DFT results

Calculations on Pb3SnIr4 (space group Imm2, No. 44) with MACE-MPA-0 (machine-learned potential) yield a volume per atom of 21.3 Å^3/atom.
With PBEsol, we obtain for MnFe2Pt2Ni (space group P4/mmm) (remark: not the ground state) a volume per atom of 12.9 Å^3/atom.
Calculations on Rb3AsS4 (space group I-43m, No. 217) with MACE-MPA-0+D3(BJ) (machine-learned potential) yield a volume per atom of 31.2 Å^3/atom.
Calculations on Zn3Cd2Se2Te3 (space group Cm, No. 8) with r2SCAN yield a volume per atom of 28.6 Å^3/atom.
With r2SCAN, we obtain for Co2NiPd2Si10 (space group Immm) a volume per atom of 13.8 Å^3/atom.
With r2SCAN, we obtain for PdBa2Te (space group Imma, No. 74) a volume per atom of 39.7 Å^3/atom.
Calculations on NbTi2CN2 (space group I4mm, No. 107) with r2SCAN+D3(BJ)-ATM yield a volume per atom of 10.1 Å^3/atom.
Calculations on Ti4Mn3Pd (space group P4/mmm) with SevenNet-0 (machine-learned potential) yield a volume per atom of 13.8 Å^3/atom.